Computed values

Mg2TiAu3 [P4/mmm, #123], (110)-oriented surface, 8.9 Å film by mBEEF => net magnetic moment μ 0.23 μB/atom
UO2Br [Cmcm, #63], 2D sheet, 2 layers by LDA+U+SOC (remark: doubtful: differences from other cells or methods may come from unequal k-meshes, smearings or other settings) => net magnetic moment μ 0.10 μB/atom
Rb2NaMnF6 [I4/mmm, #139], (100)-oriented surface, 11.7 Å film by LDA+U => net magnetic moment μ 0.40 μB/atom
Pt3Ni5 [P4/mmm, #123], (110)-oriented surface, 9.4 Å film by HSE06 => net magnetic moment μ 0.71 μB/atom